DFT results

Crystal; System; Functional; Remark; Result
gas-phase formation of RuO(SiHCl2)F3 and HF from RuOF4 and SiH2Cl2 by silylation; -; PBE0-D3(BJ)//ωB97X-D3(BJ); "not checked against measurements; a species has a lower, rearranged form"; reaction enthalpy at 298 K -102.0 kJ/mol
theta-aluminium oxide; hafnium at the aluminum position adjacent to a vacant aluminum site, charge 0, spin 1, on the Al site with 4 O at a mean 1.77 Å and the Al site with 4 O at a mean 1.77 Å, about Cs symmetry, nucleus: Al with 4 O at 1.74 to 1.79 Å, 1.79 Å from the atom with the most spin, mean of 2 alike; PBEsol on HSE06 geometries; "the ground state is unsure; the isotropic part lacks core polarization"; "isotropic ²⁷Al hyperfine coupling a -11.2 MHz; axial ²⁷Al hyperfine coupling b (A∥ = a + 2b) 0.51 MHz"
In-Ga-O in the amorphous phase (In:Ga at. ratio 1:2); "O atom (bonded to 1 In and 2 Ga; 3.06 Å from the defect) at interstitial H (charge -1; as H on metal; nearest metals Ga at 1.8 Å, In at 2.1 Å, In at 2.4 Å, In at 3.3 Å and Ga at 3.5 Å)"; r2SCAN meta-GGA; "such values missed their lab check; a learned potential made the glass; usually not the lowest form at this charge; includes a lasting rearrangement of the glass"; "quadrupole coupling C_Q of ¹⁷O 5.30 MHz; field-gradient asymmetry η 0.13"
In-Zn-O in the amorphous phase (In:Zn at. ratio 1:2); "O atom (bonded to 2 In and 2 Zn; 2.85 Å from the defect) at interstitial H (charge +1; as a hydroxyl; nearest metals Zn at 2.4 Å, Zn at 2.5 Å, In at 2.7 Å, In at 2.7 Å and Zn at 3.0 Å)"; LAK on r²SCAN geometries; "such values missed their lab check; a learned potential made the glass"; quadrupole coupling C_Q of ¹⁷O 2.46 MHz
Cl substituting for Cu at the Σ5 (310)[001] symmetric tilt grain boundary in fcc Cu; one Cl atom per 0.20 nm² of boundary, pulled along its normal at 0 K with the lateral lattice held, 40-site bicrystal 3.6 Å across at its narrowest with boundaries 12 Å apart; r2SCAN meta-GGA; a rearranged structure's, as its atoms slid first; "mean lateral stress (at the highest normal stress, tension positive) 5.6 GPa; shear stress on the boundary plane (at the highest normal stress) 0.1 GPa"
3C-gallium monophosphide; ruthenium interstitial, most stable configuration on the diffusion path; DFT (PBEsol); not checked against measurements; isotropic principal value of the elastic dipole (positive if it expands the crystal) (charge 0) 3.2 eV
4H-carborundum; rhenium at the silicon position, 4H polytype, charge 0, spin 1/2, on the hexagonal site of Si, about Cs symmetry, nucleus: Re with 4 C at 2.00 to 2.01 Å, part of the defect and with the most spin; HSE06 hybrid DFT; a mean over unlike nuclei or directions; "net spin on the atom (in its Voronoi cell) 0.738 electrons; net s spin on the atom (in its PAW sphere) 0.010 electrons; net d spin on the atom (in its PAW sphere) 0.738 electrons"
N2O* dissociation to NO* and N* on the Ir(111) surface at a Cp precoverage of 1.9 nm⁻²; simulation cell of 1.61 nm² in the surface plane; harmonic transition-state theory on r²SCAN+rVV10//rev-vdW-DF2; "the same calculation in rev-vdW-DF2 missed its lab check on clean surfaces' barriers; the layer rearranges into a lower form than its reference; the layer has a lower arrangement that the search missed; the barrier may be too high, as the path starts above the reactants' lowest state; counts from the reactant's rearranged layer; the top may be too high, as its layer is in a higher form than the reactant's"; "log10 of the forward rate constant in s⁻¹ (200 °C) 4.7; log10 of the forward rate constant in s⁻¹ (300 °C) 6.2; log10 of the forward rate constant in s⁻¹ (400 °C) 7.3"
excess argon atom in a-Ti35Al15N50; in one cell, at the highest saddle of the easiest endless path, with nearby atoms Ti 2.32, N 2.44, Al 2.51, N 2.52, N 2.57, Ti 2.59, Al 2.61 Å away; r2SCAN meta-GGA; a learned potential made the glass; "Bader charge of Ar -0.18 e; rough partial volume of Ar 14.2 Å³; largest displacement of a host atom (one of N) 2.30 Å"
rhombohedral lanthanum aluminum oxide; silicon at the aluminum position adjacent to a vacant aluminum site, charge -2, atom: O with 1 Si at 1.71 Å and 4 La at 2.46 to 2.72 Å, 1.7 Å from the defect; PBEsol ΔSCF on r²SCAN geometries; such values missed their lab check; core-level O 1s binding-energy shift (relative to the perfect crystal) -0.39 eV
Ga-Zn-O in the amorphous phase (Ga:Zn at. ratio 1:5); "O atom (bonded to 4 Zn; 3.06 Å from the defect) at interstitial H (charge -1; as H on metal; nearest metals Zn at 1.6 Å, Ga at 2.6 Å, Zn at 2.7 Å, Zn at 3.0 Å and Ga at 3.0 Å)"; r2SCAN meta-GGA; "such values missed their lab check; a learned potential made the glass; usually not the lowest form at this charge; includes a lasting rearrangement of the glass"; "quadrupole coupling C_Q of ¹⁷O -1.65 MHz; field-gradient asymmetry η 0.37"
bare GaN(10-10); "surface Ga atom (bonded to 3 N, and to W of the adsorbate; 0.1 Å above the adsorbate-free surface's top heavy atom) beside reacted W(CO)6 (split into C6O5W (on Ga and N) and O (on Ga)), coverage 1.01 per nm²"; r²SCAN+rVV10; other products may be lower; "shortest bond length Ga-N 1.93 Å; longest bond length Ga-N 1.99 Å; bond length Ga-W (to the adsorbate) 2.90 Å"